Computed values

ZnTe (zinc telluride) [R-3m], two-dimensional crystal, 2 layers thick | PBEsol+D3(BJ) | harmonic average of the effective mass of holes over crystal directions 0.214 mₑ